DFT results

| compound | case | theory | remark | total adsorption energy of the two co-adsorbed reactants (negative for exothermic adsorption) [eV] | reaction energy ΔEr (free reactants → free products) [eV] | relative energy of the adsorbed product state (separated reactants = 0) [eV] | energy change on desorption of both gaseous product molecules [eV] |
|---|---|---|---|---|---|---|---|
| Cl-terminated α-cristobalite SiO2(101) (4.9 Cl nm⁻²) | etch step (*O)3SiCl + HF(g) + H2O(g) → (*O)3SiF + HCl(g) + H2O(g) (HF replacing Cl, with H2O as the proton's relay), 1.63 nm² surface cell | HSE06-D3(BJ)//r²SCAN+rVV10 | not checked against measurements | -0.70 | -0.42 | -1.01 | 0.59 |